Computed values

Ni$_{2}$Si (Pnma), interstitial bromine atom, most stable site, Br takes a site of Si and pushes that atom out, Br next to 9 Ni and 1 Si, host Si/Ni displaced off the lattice sites
functional: r²SCAN
shortest Br-Ni distance: 2.29 Å
shortest Br-Si distance: 2.65 Å
distance of Br from the nearest ideal Si site (a vacated one): 0.33 Å
distance of Br from the nearest vacated Ni site: 2.8 Å

Ni (Fm-3m), interstitial Br, ferromagnetic, most stable site, Br next to 6 Ni, host Ni displaced off the lattice sites
functional: RPBE
shortest Br-Ni distance: 2.10 Å
distance of Br from the nearest ideal Ni site (a vacated one): 1.10 Å